Formula & Space group & Theory & Formation energy [eV/atom] \\
\hline
half-Heusler NaZnSb & F-43m & PET-OMat-S (machine-learned potential) & -0.3 \\
Au2Ag2SnSb & I4mm & SOGGA11 & -0.1 \\